DFT results

bare Cu(111), surface Cu atom (bonded to 9 Cu, and to O of the adsorbate; 0.1 Å above the adsorbate-free surface's top heavy atom; one of 4 alike) beside intact adsorbed O3, coverage 1.14 per nm² by r2SCAN ΔSCF on r2SCAN+rVV10 geometries (remark: at best metastable, as a reacted form is lower) → BE(Cu 2p3/2) relative to the Fermi edge with single-line experimental calibration 932.38 eV, Cu 2p3/2 core-level shift with respect to the substrate line -0.42 eV, Cu 2p3/2 XPS shift due to initial-state effects, measured from the substrate's own peak -0.40 eV, core-hole screening contribution to the Cu 2p3/2 BE shift relative to the substrate signal -0.02 eV